{"formula": "LuSbCl6", "sg": "C2", "xc": "PBEsol+D3(BJ)", "lowest optical phonon at the zone centre (negative if imaginary) [cm⁻¹]": 22.15}